DFT results

| formula | case | theory | remark | 0 K thermochemical threshold energy [eV] |
|---|---|---|---|---|
| gas-phase dissociative ionization e⁻ + Ru(iPrCp)2 → Ru(iPrCp) + iPrCp⁺ (rearranged) + 2 e⁻ | - | PBE0-D3(BJ)//ωB97X-D3(BJ) | not checked against measurements | 12.91 |
| the gas-phase dissociative electron attachment e⁻ + InHMe → InMe⁻ + H | - | ωB97M-V//ωB97X-D3(BJ) | not checked against measurements | 1.31 |
| the gas-phase dissociative ionization e⁻ + CFCl2I → CCl2I + F⁺ + 2 e⁻ | - | r²SCAN-D4//ωB97X-D3(BJ) | - | 21.80 |
| the gas-phase ion-pair formation e⁻ + SnCpMe3 → SnMe3⁺ + Cp⁻ + e⁻ | - | ωB97M-V//ωB97X-D3(BJ) | not checked against measurements | 6.96 |
| gas-phase dissociative ionization e⁻ + GaMe(nPr) → GaMe + nPr⁺ (rearranged) + 2 e⁻ | - | B2GP-PLYP-D3(BJ)//ωB97X-D3(BJ) | not checked against measurements | 8.42 |
| Cl⁻ production by DEA to gas-phase RhF<sub>2</sub>Cl with RhF<sub>2</sub> as the neutral fragment | - | B2GP-PLYP-D3(BJ)//ωB97X-D3(BJ) | not checked against measurements | -1.53 |
| gas-phase dissociative electron attachment e⁻ + MoCpH(CO)3 → MoH(CO)3⁻ + Cp | - | r²SCAN-D4//ωB97X-D3(BJ) | not checked against measurements | 1.75 |
| electron-impact fragmentation of IrO<sub>2</sub>I<sub>2</sub> gas into the cation IrO<sub>2</sub>I⁺ and the atomic anion I⁻ | - | PBE0-D3(BJ)//ωB97X-D3(BJ) | not checked against measurements | 7.40 |
| the gas-phase ion-pair formation e⁻ + TaCl4(OMe) → TaCl4⁻ + OCH3⁺ (rearranged) + e⁻ | - | ωB97M-V//ωB97X-D3(BJ) | not checked against measurements; far from the other functionals; a ground state's spin is unsure | 9.19 |
| H⁻ production by DEA to gas-phase GeHBr<sub>2</sub> with GeBr<sub>2</sub> as the neutral fragment | - | CCSD(T)//ωB97X-D3(BJ) | not checked against measurements | 0.64 |
| the gas-phase ion-pair formation e⁻ + BCl3(OMe2) → BCl2(OMe2)⁺ + Cl⁻ + e⁻ | - | B2GP-PLYP-D3(BJ)//ωB97X-D3(BJ) | not checked against measurements | 6.50 |
| the gas-phase dissociative electron attachment e⁻ + Fe(C2H4)(CO)3 → Fe(CO)3⁻ + C2H4 | - | r²SCAN-D4//ωB97X-D3(BJ) | not checked against measurements; a ground state's spin is unsure | -0.60 |
| gas-phase dissociative electron attachment e⁻ + EtCOMe → CH3CH2CO⁻ + CH3 | parent molecule: 2-butanone | B2GP-PLYP-D3(BJ)//ωB97X-D3(BJ) | not checked against measurements | 3.18 |
| the gas-phase ion-pair formation e⁻ + HfPhCl3 → HfPhCl2⁺ (rearranged) + Cl⁻ + e⁻ | - | PBE0-D3(BJ)//ωB97X-D3(BJ) | not checked against measurements | 8.42 |
| Br⁻ production by DEA to gas-phase GeOBr with GeO as the neutral fragment | - | CCSD(T)//ωB97X-D3(BJ) | not checked against measurements | -2.53 |
| ion-pair process e⁻ + C<sub>3</sub>F<sub>8</sub> → [C<sub>2</sub>F<sub>5</sub>]⁻ + [CF<sub>3</sub>]⁺ + e⁻ (gas phase) | parent molecule: octafluoropropane | r²SCAN-D4//ωB97X-D3(BJ) | not checked against measurements | 11.08 |
| F⁻ production by DEA to gas-phase C<sub>2</sub>H<sub>5</sub>F with C<sub>2</sub>H<sub>5</sub> as the neutral fragment | parent molecule: fluoroethane | B2GP-PLYP-D3(BJ)//ωB97X-D3(BJ) | not checked against measurements | 1.37 |
| gas-phase dissociative ionization e⁻ + SiF2(OMe) → SiF2 + OCH3⁺ (rearranged) + 2 e⁻ | - | CCSD(T)//ωB97X-D3(BJ) | not checked against measurements | 10.02 |
| I⁻ production by DEA to gas-phase WI<sub>5</sub> with WI<sub>4</sub> as the neutral fragment | - | r²SCAN-D4//ωB97X-D3(BJ) | not checked against measurements | -1.84 |
| IrF<sub>2</sub>⁻ + H dissociation channel of electron attachment to an isolated IrHF<sub>2</sub> molecule | - | CCSD(T)//ωB97X-D3(BJ) | not checked against measurements | 0.04 |
| Cl⁻ production by DEA to gas-phase GeCl<sub>2</sub>I with GeClI as the neutral fragment | - | CCSD(T)//ωB97X-D3(BJ) | not checked against measurements | -1.48 |
| gas-phase DEA channel Pt(CO)<sub>3</sub>(PH<sub>3</sub>) + e⁻ → Pt(CO)<sub>3</sub>⁻ + PH<sub>3</sub> | - | ωB97M-V//ωB97X-D3(BJ) | not checked against measurements | -0.47 |
| gas-phase ion-pair formation e⁻ + SiMe2(SiH3) → SiMe(SiH3)⁺ + CH3⁻ + e⁻ | - | CCSD(T)//ωB97X-D3(BJ) | not checked against measurements | 10.50 |
| dissociative ionization of gaseous AlCl(NiPr2) into Al(NiPr2) + Cl⁺ + 2 e⁻ by electron impact | - | r²SCAN-D4//ωB97X-D3(BJ) | not checked against measurements | 16.64 |